Simulation summary

r²SCAN+rVV10 predicts that cubic ScAl₃(110) on trigonal CaMg₂N₂(101̄1) (remark: this method failed a lab check: work of separation) has an interface separation energy of 1.21 J/m².

r²SCAN+rVV10 predicts that trigonal Rb₂PtC₂(101̄0) on cubic CdS(110) has an interface separation energy of 0.24 J/m², a closest atomic contact across the interface of 3.21 Å and an interface dipole potential of -2.11 eV.

r²SCAN+rVV10 with HSE06 band edges gives CuAu(101) deposited on B-type pentoxide-type Nb₂O₅(100) an n-SBH of 0.36 eV.

r²SCAN+rVV10 predicts that orthorhombic CaMnO₃(001) on monoclinic ZrSe₃(001) has an interface separation energy of 0.42 J/m², a closest atomic contact across the interface of 3.28 Å and an interface dipole potential of 0.29 eV.